DFT results

1. bare Ag(111), band of the antisymmetric deformation of CH3 bonded to Si (mixed with the antisymmetric deformation of CH3 bonded to N; 6 modes per cell) at the reacting site after the step SiMe3(NMe2) → SiMe3* + NMe2*, 1.2 nm² cell: DFT-PBEsol (remark: not checked against measurements; the product may have lower forms) out-of-plane IR intensity per cell 3.0 km/mol
2. (101)-oriented α-cristobalite SiO2 with 2.4 O–TMS and 2.4 OH surface groups per 100 Å², band of the rock of CH3 bonded to Si (the highest in wavenumber of 3 such; 3 modes per cell) at the reacting site after the step O-H* + SiMe3(NMe2) → O-SiMe3* + HNMe2, cell area 1.6 nm²: r2SCAN+rVV10 (remark: not checked against measurements; one of several forms of this termination; the product may have lower forms) out-of-plane IR intensity per cell 32 km/mol
3. bare (110)-oriented Mo, band of the antisymmetric stretch of H bonded to Mo and Si (mixed with the symmetric stretch of H bonded to Mo and Si; 2 modes per cell) at the reacting site after the step SiH4 → SiH3* + H*, cell area 1.1 nm²: r2SCAN+rVV10 (remark: not checked against measurements; the product may have lower forms) out-of-plane IR intensity per cell 3.0 km/mol
4. bare Cu(110), band of the symmetric Cu-N stretch of N bonded to two C and two Cu (mixed with the motion of the slab's own bonds; one mode per cell) at the reacting site after the step SiMe3(NMe2) → SiMe3* + NMe2*, 1.1 nm² cell: rev-vdW-DF2 (remark: not checked against measurements; the product may have lower forms) out-of-plane IR intensity per cell 0.4 km/mol
5. hydroxylated α-Al2O3(0001) (15.3 bridging OH/nm²), band of the C-C stretch of CH3 bonded to C (mixed with the bend of OH bonded to two Al; twist of CH2 bonded to C and Ru; the higher in wavenumber of 2 such; one mode per cell) at the reacting site after the step Ru(dmbd)(CO)3 → Ru(dmbd)(CO)2* + CO (dmbd = 2,3-dimethylbutadiene), cell area 1.4 nm²: rev-vdW-DF2 (remark: not checked against measurements; the product may have lower forms) out-of-plane IR intensity per cell 7.9 km/mol
6. bare Rh(111), band of the symmetric N-C stretch of CH3 bonded to N (one mode per cell) at the reacting site before the step NMe2* + H* → HNMe2 (earlier: HNMe2 dissociates at a bond to H), 1.0 nm² cell: DFT-PBEsol (remark: not checked against measurements) out-of-plane IR intensity per cell 3.6 km/mol
7. bare Ru(0001), band of the symmetric Mo-O stretch of O bonded to Mo and Ru (one mode per cell) at the reacting site before the step MoO2Cl* → MoO2* + Cl* (earlier: MoO2Cl2 dissociates at its bond to Cl), 1.0 nm² cell: r2SCAN+rVV10 (remark: not checked against measurements) out-of-plane IR intensity per cell 1.3 km/mol
8. SH/H-terminated Ge(100)-(2×1) (one of each per dimer, all SH on the same side of the dimer row), band of the skeletal bend at Mo bonded to Cl, two O and S (one mode per cell) at the reacting site after the step S-H* + MoO2Cl2 → S-MoO2Cl* + HCl, cell area 1.3 nm²: r2SCAN+rVV10 (remark: not checked against measurements; the product may have lower forms) out-of-plane IR intensity per cell 0.6 km/mol
9. (110)-oriented silicon with hydrogen surface termination outside the reaction site, band of the bend of SiH bonded to Ge and two Si (2 modes per cell) at the reacting site after the step SiH3CH3(g) → SiH2CH3* + H* (at two bonded surface atoms (bare Ge and bare Ge)), cell area 1.3 nm²: DFT-PBEsol (remark: not checked against measurements; the product may have lower forms) out-of-plane IR intensity per cell 1.3 km/mol
10. bare (111)-oriented Ir, band of the C-H stretch of CH3 bonded to N (the higher in wavenumber of 2 such; 2 modes per cell) at the reacting site after the step SiMe3* → SiMe2* + Me* (earlier: SiMe3(NMe2) dissociates at its bond to NMe2), cell area 1.0 nm²: rev-vdW-DF2 (remark: not checked against measurements; the product may have lower forms) out-of-plane IR intensity per cell 24 km/mol
11. amorphous InGaZnO4 with 6.9 OH per nm², band of the antisymmetric C-H stretch of CH3 bonded to Si (the lower in wavenumber of 2 such; one mode per cell) at the reacting site after the step O-H* + O-SiMe2(NMe2)* → (O)2SiMe2* + HNMe2 (earlier: SiMe2(NMe2)2 binds at O-H and loses NMe2 as HNMe2), 1.2 nm² cell: DFT-PBEsol (remark: not checked against measurements; one small patch, and a learned potential made the glass; the product may have lower forms) out-of-plane IR intensity per cell 2.0 km/mol
12. a-Si3N4 surface (4.3 NH2 nm⁻², 4.3 NH nm⁻²), band of the C-H stretch of CH3 bonded to N (the 3rd highest in wavenumber of 3 such; one mode per cell) at the reacting site after the step N-H* + Hf(NMe2)4 → N-Hf(NMe2)3* + HNMe2, cell area 1.2 nm²: DFT-PBEsol (remark: not checked against measurements; one small patch, and a learned potential made the glass; the product may have lower forms) out-of-plane IR intensity per cell 0.1 km/mol
13. La2O3(0001) (hexagonal, hydroxylated, 10.0 OH/nm²), band of the bend of OH bonded to two La (mixed with the bend of OH bonded to three La; the 2nd highest in wavenumber of 3 such; one mode per cell) at the reacting site before the step O-H* + HfCl4 → O-HfCl3* + HCl, cell area 1.2 nm²: DFT-PBEsol (remark: not checked against measurements; one of several forms of this termination) out-of-plane IR intensity per cell 49 km/mol
14. bare wurtzite ZnO(10-10), band of the antisymmetric Hf-O stretch of O bonded to Hf and three Zn (mixed with the Zn-O stretch of O bonded to Hf and three Zn; one mode per cell) at the reacting site after the step HfCl4 → HfCl3* + Cl*, 1.3 nm² cell: rev-vdW-DF2 (remark: not checked against measurements; the product may have lower forms; less sure, as it couples to atoms that were held) out-of-plane IR intensity per cell 0.2 km/mol
15. HfO2(-111) (monoclinic, hydroxylated, terminal OH 2.3/nm², bridging OH 2.3/nm²), band of the Hf-O stretch of OH bonded to Hf (mixed with the torsion of OH bonded to Hf; one mode per cell) at the reacting site before the step O-H* + AlMe3 → O-AlMe2* + CH4, cell area 1.3 nm²: r2SCAN+rVV10 (remark: not checked against measurements) out-of-plane IR intensity per cell 2.7 km/mol
16. Si0.5Ge0.5(001)-2×1 (clean), band of the Si-H stretch of SiH bonded to two Ge and Si (one mode per cell) at the reacting site after the step Si2H6(g) → Si2H5* + H* (at the two atoms of one dimer (bare Si and bare Si)), cell area 2.5 nm²: r2SCAN+rVV10 (remark: not checked against measurements; the product may have lower forms) out-of-plane IR intensity per cell 8.9 km/mol